First-principles data

At the rev-vdW-DF2 level, C–F bond scission of adsorbed CF to C* and F* on Rh(211) (remark: not checked against measurements) shows an energy change of the surface reaction, each species adsorbed on its own of -0.61 eV.
According to RPBE//rev-vdW-DF2, Hf(NH)I* → Hf(NH)* + I* on Hf/N-terminated HfN(100) (remark: this method puts whole depositions too far uphill; the program warned about an electronic state) has an energy change of the surface reaction, each species adsorbed on its own of 0.64 eV.
According to RPBE//rev-vdW-DF2, CCCCC(ads) → CCC(ads) + C2(ads) on NbSi2(10-12) with Si termination (remark: not checked against measurements; the surface itself rearranges) has an energy change of the surface reaction, each species adsorbed on its own of -0.30 eV.
At the r2SCAN+rVV10//rev-vdW-DF2 level, AlCl3* → AlCl2* + Cl* on W(110) (remark: this method puts whole depositions too far uphill; a pose with a barely broken bond is lower) shows an energy change of the surface reaction, each species adsorbed on its own of -0.37 eV.
According to rev-vdW-DF2//r2SCAN+rVV10, the reaction [C6H5O]* + MoO2Cl2 → Cl* + [C6H5O]MoO2Cl at a full inhibitor layer of phenol (bound by phenol + OH* → C6H5O* + H2O; 3.6 per nm²) on amorphous Al2O3 with 7.2 OH/nm² (1.11 nm² cell) (remark: not checked against measurements; one patch of a glass that a learned potential made; the slab has a lower form) has a ΔE_rxn (separated reactants → separated products) of 0.48 eV.
According to HSE06-D3(BJ)//r2SCAN+rVV10, the reaction O-[C6H15Si]* + MoCl5 → O-MoCl4* + [C6H15Si]Cl at a full inhibitor layer of (tert-butyl)(dimethylamino)dimethylsilane (bound by SiMe2(tBu)(NMe2) + H* → SiC6H15* + C2H7N; 2.1 per nm²) on amorphous SiO2 with 4.1 OH/nm² (1.45 nm² cell) (remark: not checked against measurements; one patch of a glass that a learned potential made; the slab has a lower form) has a final-state energy with products adsorbed, relative to reactants at infinite separation of 1.09 eV and a ΔE_rxn (separated reactants → separated products) of 0.10 eV.
At the r2SCAN+rVV10 level, the reaction H* + H* → H2(g) (recombinative desorption) with one atom from each of two neighbouring top atoms that aren't dimerised (GeH-H and GeH-H) on biaxially strained H-covered Ge(001)-(2×1), ε = −1.5% (2.48 nm² cell) (remark: not checked against measurements) shows a ΔE to the non-interacting products (reaction energy) of -0.04 eV, an E_rxn, adsorbed final state, no desorption of -0.05 eV and an energy needed to release the adsorbed product into the gas phase of 0.01 eV.
At the r2SCAN+rVV10 level, the reaction SnH3* + H* → SnH2* + H2(g) (elimination from an adsorbed fragment; the group's H leaves with the other site's H) at neighbouring atoms of two dimers in one row (Ge-SnH3 and Ge-H) on otherwise H-covered Si(001)-2×1 (2.36 nm² cell) (remark: not checked against measurements) shows an overall reaction energy to separated products, best site found of 0.47 eV.